Calculated properties

[MACE-MPA-0 (machine-learned potential)] GaAl2P2Sb (P3m1, trigonal): lowest Γ-point phonon frequency excluding acoustic modes (imaginary reported as negative) = 60.08 cm^-1
[PET-OMat-S (machine-learned potential)] HgBa2Ca2Fe3O8 (P4/mmm, tetragonal): lowest Γ-point phonon frequency excluding acoustic modes (imaginary reported as negative) = -34.58 cm^-1
[GGA-PBEsol] rock salt strontium monosulfide (Fm-3m, cubic), +1% strain applied along the [001] axis: lowest Γ-point phonon frequency excluding acoustic modes (imaginary reported as negative) = 166.4 cm^-1
[PET-OMat-S (machine-learned potential)] Ag3Cu3Al2 (Pmm2): lowest Γ-point phonon frequency excluding acoustic modes (imaginary reported as negative) = 65.52 cm^-1
[GGA-PBE] LiIn (Fd-3m, cubic): lowest Γ-point phonon frequency excluding acoustic modes (imaginary reported as negative) = 124.6 cm^-1
[MACE-MPA-0 (machine-learned potential)] Hg6S4SeTe (P3m1, trigonal): lowest Γ-point phonon frequency excluding acoustic modes (imaginary reported as negative) = 14.81 cm^-1
[DFT-LDA] cubic zirconium oxide: lowest Γ-point phonon frequency excluding acoustic modes (imaginary reported as negative) = 267.2 cm^-1
[PET-OMat-S (machine-learned potential)] TiInO3 (R3c, rhombohedral): lowest Γ-point phonon frequency excluding acoustic modes (imaginary reported as negative) = -155.4 cm^-1